## TaW3Se5Te3 (Pm), neutral Ta-on-W antisite (next to 3 Se and 3 Te), 24-atom cell, μi = μi(pure element)
r2SCAN meta-GGA results
remark: doubtful: it includes the strain energy of another functional's geometry
E_form: -0.87 eV

## Cu4Zn3Al2 (P-3m1), (10-10) facet, film thickness 3.6 Å
PET-OMat-S (machine-learned potential) results
E_surf: 1.24 J/m2

## Pb3Sn2Se4Te (R3m)
DFT (PBEsol) results
remark: without LO-TO splitting
top zone-centre optical mode: 150 cm^-1

## Ca8BiAs3O2 (Amm2)
SCAN results
remark: doubtful: it includes the strain energy of another functional's geometry
mixing energy relative to Ca4Bi2O and Ca4As2O in the I4/mmm structure: 13.03 meV/atom

## Sc2Zr2BiAs (I4mm), neutral Zr-on-Bi antisite, 30-atom cell, μi = μi(pure element)
HSE06 hybrid DFT results
remark: doubtful: it includes the strain energy of another functional's geometry
E_form: 3.62 eV

## UIr2Si2 (P4/nmm), (100) facet, film thickness 8.1 Å
TASK results
remark: not the ground state; doubtful
work function φ: 4.16 eV

## Mg2Pb5S5Se2 (Cm), Cl dopant on a S site (site 5 of 5), 1-in-15 replacement
r2SCAN meta-GGA results
substitution energy: -0.26 eV

## AgP2BiS6 (P-1), Zr dopant on a Bi site, 1-in-4 replacement
r2SCAN meta-GGA results
cell parameter a: 6.434 Å
lattice constant b: 7.204 Å
c-axis length: 9.706 Å
avg. dopant–NN distance (7 neighbors): 2.758 Å
volumetric strain based on volume per atom: -3.250 %